With r2SCAN+U+rVV10, we obtain for triclinic CsFe$_2$PdBr$_8$ (cesium iron palladium bromide) (P1) a saturation magnetization of 0.21 T.
With r2SCAN, we obtain for Y6PtO12 (R-3) a saturation magnetization of 0.091 T and a spin polarization at the Fermi level of -100 %.
Calculations on orthorhombic W-Co-Rh compound W$_2$CoRh$_5$ (Amm2) with r2SCAN yield a saturation magnetization of 0.18 T and a spin polarization at the Fermi level of -29 %.
Calculations on tetragonal MnCo2AuN (P4/mmm) with r2SCAN yield a saturation magnetization of 1.37 T and a spin polarization at the Fermi level of -56 %.
With r2SCAN, we obtain for orthorhombic Mn$_3$Ge (manganese germanide) (Pmmn) a saturation magnetization of 0.56 T and a spin polarization at the Fermi level of -19 %. Experimentally, Mn3Ge (D0_22, I4/mmm) has a saturation magnetisation of 0.09 T (298 K).
With r2SCAN, we obtain for trigonal SrPtSbO$_6$ (P312) a saturation magnetization of 0.090 T and a spin polarization at the Fermi level of -100 %.
Calculations on SrCu(CO3)2 (P-1) with r2SCAN+U yield a saturation magnetization of 0.099 T.
With r2SCAN, we obtain for Co2Zn (I4/mmm) a saturation magnetization of 1.10 T and a spin polarization at the Fermi level of -43 %.
With r2SCAN+U+rVV10, we obtain for trigonal TlCoAsCl$_6$ (P312) a saturation magnetization of 0.14 T.
With r2SCAN, we obtain for monoclinic cerium diphosphide (P2$_1$/c) a saturation magnetization of 0.17 T and a spin polarization at the Fermi level of 79 %.
With r2SCAN, we obtain for monoclinic Sr$_2$CePaO$_6$ (strontium cerium protactinium oxide) (P2$_1$/c) a saturation magnetization of 0.071 T.
Calculations on orthorhombic Sc$_2$As (scandium arsenide) (Pnma) with r2SCAN yield a saturation magnetization of 0.19 T and a spin polarization at the Fermi level of 8 %.